{"compound": "monoclinic Mo3O6(BO3)2", "space_group": "Cm, #8", "method": "hybrid DFT (HSE06)", "calculated band gap [eV]": 3.5}
{"compound": "rhombohedral SrPd2Ga", "space_group": "R-3m, #166", "system": "wavelength: 800, thickness: 10", "method": "PBEsol, from the optical spectrum", "plasma energy of the free electrons [eV]": 5.85}
{"compound": "tetragonal LaAgSb2", "space_group": "P4/nmm, #129", "method": "r2SCAN+rVV10", "spin polarisation of the current, negative for the minority spin [%]": 0.0}
{"compound": "tetragonal Li4FeSb2", "space_group": "P4122, #91", "method": "hybrid DFT (HSE06)", "band gap by HSE06 [eV]": 0.78}
{"compound": "Tl2CdSe4", "space_group": "I-4", "method": "r2SCAN+rVV10", "volume [Å³ per atom]": 29}
{"compound": "orthorhombic Ca2TiO4", "space_group": "Pnma, #62", "method": "DFT (r2SCAN)", "electronic permittivity": 3.26, "lowest optical vibration at Γ [cm⁻¹]": 69, "highest vibration at Γ, with the longitudinal shift [cm⁻¹]": 824, "mean frequency of the polar vibrations [cm⁻¹]": 295}
{"compound": "Rb2O2·2H2O", "space_group": "Immm", "method": "r2SCAN+rVV10", "density [g/cm³]": 3.31, "energy above competing phases [meV/atom]": 81, "cohesive energy [eV/atom]": 3.42}
{"compound": "rhombohedral Li2CuCoO4", "space_group": "R-3m, #166", "method": "r2SCAN+U", "density [g/cm³]": 5.05, "energy above competing phases [meV/atom]": 15}
{"compound": "trigonal Hf2SbN2", "space_group": "P-3m1, #164", "method": "DFT (r2SCAN)", "energy of formation [eV per atom]": -1.5}
{"compound": "cubic Tl2TeCl6", "space_group": "Fm-3m, #225", "method": "DD-r2SCANH with spin-orbit coupling", "calculated band gap [eV]": 3.7}
{"compound": "trigonal Ba3Pt2Zn2As4", "space_group": "P-3m1, #164", "method": "r2SCAN+rVV10", "share of sunlight that a flat surface absorbs [%]": 60}
{"compound": "tetragonal Ti2Mo", "space_group": "I4/mmm, #139", "method": "DFT (r2SCAN)", "volume [Å³ per atom]": 17}
{"compound": "orthorhombic YAg2Hg", "space_group": "Pmmn, #59", "method": "r2SCAN+rVV10", "volume [Å³ per atom]": 20}
{"compound": "rhombohedral Pb3MgZnTe5", "space_group": "R3m, #160", "method": "DFT (r2SCAN)", "density [g/cm³]": 6.55, "energy above competing phases [meV/atom]": 35, "cohesive energy [eV/atom]": 2.89}
{"compound": "orthorhombic BaPtO2", "space_group": "Cmcm, #63", "method": "hybrid DFT (HSE06)", "calculated band gap [eV]": 3.6}
{"compound": "monoclinic Ba3W2O9", "space_group": "Cm, #8", "system": "non-spin-polarized", "method": "DFT (r2SCAN)", "energy of formation [eV per atom]": -2.9}